r2SCAN gives Ga5Rh6Nb (space group Immm) an absorption of a small sphere in water (400 to 700 nm) of 11 μm²/μm³ and an absorption of a small sphere in water (700 to 1350 nm) of 4.7 μm²/μm³.

r2SCAN predicts that Ga3Cu2Eu (space group P6/mmm) has an absorption of a small sphere in water (400 to 700 nm) of 16 μm²/μm³ and an absorption of a small sphere in water (700 to 1350 nm) of 4.7 μm²/μm³.

r2SCAN gives La2ScPd4Sn3 (space group P-4m2) an absorption of a small sphere in water (400 to 700 nm) of 20 μm²/μm³ and an absorption of a small sphere in water (700 to 1350 nm) of 7.4 μm²/μm³.

r2SCAN gives NbTa4GeB2 (space group I4/mcm) an absorption of a small sphere in water (400 to 700 nm) of 13 μm²/μm³ and an absorption of a small sphere in water (700 to 1350 nm) of 4.3 μm²/μm³.

r2SCAN predicts that Heusler GaTaRu2 (space group Fm-3m) has an absorption of a small sphere in water (400 to 700 nm) of 4.5 μm²/μm³ and an absorption of a small sphere in water (700 to 1350 nm) of 1.4 μm²/μm³.

r2SCAN predicts that Mg5Cu3 (space group P4/mmm) has an absorption of a small sphere in water (400 to 700 nm) of 10 μm²/μm³ and an absorption of a small sphere in water (700 to 1350 nm) of 3.0 μm²/μm³.

r2SCAN+rVV10 predicts that Zr2Y3N4 (space group P-3m1) has an absorption of a small sphere in water (400 to 700 nm) of 38 μm²/μm³ and an absorption of a small sphere in water (700 to 1350 nm) of 6.4 μm²/μm³.

r2SCAN gives Cu3Fe (space group R-3m) an absorption of a small sphere in water (400 to 700 nm) of 21 μm²/μm³ and an absorption of a small sphere in water (700 to 1350 nm) of 3.6 μm²/μm³.

r2SCAN predicts that SnRh5Mg2Si2 (space group P4/mbm) has an absorption of a small sphere in water (400 to 700 nm) of 19 μm²/μm³ and an absorption of a small sphere in water (700 to 1350 nm) of 5.3 μm²/μm³.

r2SCAN gives In2ZnPt2RhY3 (space group Amm2) an absorption of a small sphere in water (400 to 700 nm) of 17 μm²/μm³ and an absorption of a small sphere in water (700 to 1350 nm) of 7.2 μm²/μm³.

r2SCAN gives Al2CrMoB2 (space group Amm2) an absorption of a small sphere in water (400 to 700 nm) of 7.5 μm²/μm³ and an absorption of a small sphere in water (700 to 1350 nm) of 3.4 μm²/μm³.

r2SCAN gives Al4ZnCu15 (space group P4/mmm) an absorption of a small sphere in water (400 to 700 nm) of 25 μm²/μm³ and an absorption of a small sphere in water (700 to 1350 nm) of 0.76 μm²/μm³.

r2SCAN predicts that Mg23Y6Si (space group Fm-3m) has an absorption of a small sphere in water (400 to 700 nm) of 15 μm²/μm³ and an absorption of a small sphere in water (700 to 1350 nm) of 4.3 μm²/μm³.

r2SCAN predicts that AlGa6Mg2 (space group Amm2) has an absorption of a small sphere in water (400 to 700 nm) of 3.3 μm²/μm³ and an absorption of a small sphere in water (700 to 1350 nm) of 0.94 μm²/μm³.

r2SCAN gives Ga2Pd2Sr (space group P4/nmm) an absorption of a small sphere in water (400 to 700 nm) of 35 μm²/μm³ and an absorption of a small sphere in water (700 to 1350 nm) of 3.6 μm²/μm³.

r2SCAN gives RuNb6Ti2 (space group C2/m) an absorption of a small sphere in water (400 to 700 nm) of 12 μm²/μm³ and an absorption of a small sphere in water (700 to 1350 nm) of 3.8 μm²/μm³.

r2SCAN gives Sn2InMg (space group P4/mmm) an absorption of a small sphere in water (400 to 700 nm) of 5.5 μm²/μm³ and an absorption of a small sphere in water (700 to 1350 nm) of 1.4 μm²/μm³.

r2SCAN gives SnZn2Au2 (space group P4/mbm) an absorption of a small sphere in water (400 to 700 nm) of 8.1 μm²/μm³ and an absorption of a small sphere in water (700 to 1350 nm) of 1.9 μm²/μm³.

r2SCAN+rVV10 predicts that Pt2SbTe3 (space group P-3m1) has an absorption of a small sphere in water (400 to 700 nm) of 14 μm²/μm³ and an absorption of a small sphere in water (700 to 1350 nm) of 4.1 μm²/μm³.

r2SCAN gives ZnAu2Mg2 (space group Immm) an absorption of a small sphere in water (400 to 700 nm) of 17 μm²/μm³ and an absorption of a small sphere in water (700 to 1350 nm) of 3.6 μm²/μm³.

r2SCAN predicts that Ga3NiCa3Si2 (space group P-62m) has an absorption of a small sphere in water (400 to 700 nm) of 15 μm²/μm³ and an absorption of a small sphere in water (700 to 1350 nm) of 4.4 μm²/μm³.

r2SCAN predicts that GaCo2Nb2 (space group Immm) has an absorption of a small sphere in water (400 to 700 nm) of 11 μm²/μm³ and an absorption of a small sphere in water (700 to 1350 nm) of 4.5 μm²/μm³.

r2SCAN gives Sn4PdIr3La2 (space group P-4m2) an absorption of a small sphere in water (400 to 700 nm) of 21 μm²/μm³ and an absorption of a small sphere in water (700 to 1350 nm) of 7.2 μm²/μm³.

r2SCAN predicts that Zn4Pt5Zr (space group P4/mmm) has an absorption of a small sphere in water (400 to 700 nm) of 20 μm²/μm³ and an absorption of a small sphere in water (700 to 1350 nm) of 4.9 μm²/μm³.

r2SCAN gives Rh2Y6Ge (space group Immm) an absorption of a small sphere in water (400 to 700 nm) of 16 μm²/μm³ and an absorption of a small sphere in water (700 to 1350 nm) of 5.6 μm²/μm³.

r2SCAN predicts that In3Cu8Mg (space group P3m1) has an absorption of a small sphere in water (400 to 700 nm) of 13 μm²/μm³ and an absorption of a small sphere in water (700 to 1350 nm) of 3.4 μm²/μm³.

r2SCAN gives Ga2Ag7Sr3 (space group R-3m) an absorption of a small sphere in water (400 to 700 nm) of 31 μm²/μm³ and an absorption of a small sphere in water (700 to 1350 nm) of 3.8 μm²/μm³.

r2SCAN predicts that Al5GaZn6 (space group Cmmm) has an absorption of a small sphere in water (400 to 700 nm) of 4.7 μm²/μm³ and an absorption of a small sphere in water (700 to 1350 nm) of 0.95 μm²/μm³.

r2SCAN gives Zn2AuMg6 (space group P-3m1) an absorption of a small sphere in water (400 to 700 nm) of 7.4 μm²/μm³ and an absorption of a small sphere in water (700 to 1350 nm) of 1.5 μm²/μm³.

r2SCAN gives Sc2CSb (space group P6_3/mmc) an absorption of a small sphere in water (400 to 700 nm) of 19 μm²/μm³ and an absorption of a small sphere in water (700 to 1350 nm) of 4.2 μm²/μm³.

r2SCAN gives CaCu4Ge2 (space group R-3m) an absorption of a small sphere in water (400 to 700 nm) of 28 μm²/μm³ and an absorption of a small sphere in water (700 to 1350 nm) of 4.1 μm²/μm³.

r2SCAN predicts that LiMgGa4 (space group P-6m2) has an absorption of a small sphere in water (400 to 700 nm) of 6.8 μm²/μm³ and an absorption of a small sphere in water (700 to 1350 nm) of 5.3 μm²/μm³.